Q: What does r2SCAN+U and HSE06 give for GeNiO2 (P1, no. 1)?
A: The phonon contribution to the static permittivity is 12.7.